Crystal & System & Method & Remark & Result \\
\hline
non-crystalline In-Zn oxide of metal composition In:Zn = 1:3 & Zn atom (bonded to 4 O; 3.00 Å from the defect) at an O vacancy holding two H (charge 0; as two H on metals; the missing O was bonded to 3 In and 1 Zn; nearest metals In at 1.7 Å, Zn at 2.3 Å, In at 2.4 Å, In at 2.7 Å and In at 3.6 Å) & DFT (r2SCAN) & such values missed their lab check; a learned potential made the glass & ⁶⁷Zn quadrupolar coupling constant C_Q 21.0 MHz; quadrupolar asymmetry parameter η$_{Q}$ 0.33 \\
amorphous In-Ga-Zn oxide (In:Ga:Zn = 1:1:2) & Zn atom (bonded to 4 O; 3.21 Å from the defect) at an O vacancy holding two H (charge 0; as two H on metals; the missing O was bonded to 2 In and 2 Zn; nearest metals Zn at 1.8 Å, In at 2.2 Å, In at 2.4 Å, Zn at 2.6 Å and Ga at 3.3 Å) & LAK on r2SCAN geometries & such values missed their lab check; a learned potential made the glass & ⁶⁷Zn quadrupolar coupling constant C_Q -24.0 MHz \\
amorphous Ga-Zn oxide (Ga:Zn = 1:2) & Zn atom (bonded to 4 O; 3.83 Å from the defect) at an O vacancy holding one H (charge +1; as H on metal; the missing O was bonded to 3 Ga; nearest metals Ga at 1.8 Å, Ga at 1.9 Å, Ga at 2.5 Å, Zn at 3.4 Å and Zn at 3.6 Å) & LAK on r2SCAN geometries & such values missed their lab check; a learned potential made the glass; includes a lasting rearrangement of the glass & ⁶⁷Zn quadrupolar coupling constant C_Q 28.1 MHz \\
non-crystalline In-Zn oxide of metal composition In:Zn = 1:2 & Zn atom (neighbours O at 1.91, 1.98, 2.02 and 2.10 Å; nearest metal In at 2.91 Å; 2.51 Å from the defect) at an O vacancy (charge +2; the missing O was bonded to 1 In and 3 Zn; nearest metals Zn at 2.5 Å, In at 2.8 Å, Zn at 2.9 Å, Zn at 3.0 Å and Zn at 3.1 Å) & HSE06 on r2SCAN geometries & such values missed their lab check; a learned potential made the glass & ⁶⁷Zn quadrupolar coupling constant C_Q 54.2 MHz; quadrupolar asymmetry parameter η$_{Q}$ 0.29 \\
non-crystalline In-Zn oxide of metal composition In:Zn = 1:5 & Zn atom (bonded to 4 O; 2.71 Å from the defect) at interstitial H (charge -1; as H on metal; nearest metals Zn at 1.7 Å, Zn at 1.8 Å, Zn at 2.2 Å, Zn at 2.7 Å and Zn at 2.7 Å) & DFT (r2SCAN) & such values missed their lab check; a learned potential made the glass; usually not the lowest form at this charge & ⁶⁷Zn quadrupolar coupling constant C_Q 21.2 MHz; quadrupolar asymmetry parameter η$_{Q}$ 0.79 \\
non-crystalline Ga-Zn oxide of metal composition Ga:Zn = 1:5 & Zn atom (bonded to 4 O; 3.92 Å from the defect) at an O vacancy holding one H (charge +1; as H on metal; the missing O was bonded to 1 Ga and 3 Zn; nearest metals Zn at 1.9 Å, Ga at 2.0 Å, Zn at 2.0 Å, Zn at 2.4 Å and Zn at 3.1 Å) & HSE06 on r2SCAN geometries & such values missed their lab check; a learned potential made the glass & ⁶⁷Zn quadrupolar coupling constant C_Q 14.2 MHz \\
non-crystalline In-Zn oxide of metal composition In:Zn = 2:1 & Zn atom (bonded to 5 O; to 4 O without the defect; 3.49 Å from the defect) at an O vacancy (charge 0; the missing O was bonded to 3 In; nearest metals In at 1.3 Å, In at 1.7 Å, In at 3.4 Å, Zn at 3.5 Å and In at 3.5 Å) & HSE06 on r2SCAN geometries & such values missed their lab check; a learned potential made the glass; the structure isn't a minimum in HSE06; it may ionize in a larger cell; includes a lasting rearrangement of the glass & ⁶⁷Zn quadrupolar coupling constant C_Q -21.7 MHz \\
non-crystalline In–Ga–Zn oxide with [In]:[Ga]:[Zn] = 2:1:3 & Zn atom (bonded to 4 O; 3.61 Å from the defect) at an O vacancy (charge +2; the missing O was bonded to 2 Ga and 2 Zn; nearest metals Ga at 1.9 Å, Zn at 2.4 Å, Ga at 2.4 Å, Zn at 2.5 Å and Zn at 3.6 Å) & LAK on r2SCAN geometries & such values missed their lab check; a learned potential made the glass; includes a lasting rearrangement of the glass & ⁶⁷Zn quadrupolar coupling constant C_Q 29.6 MHz \\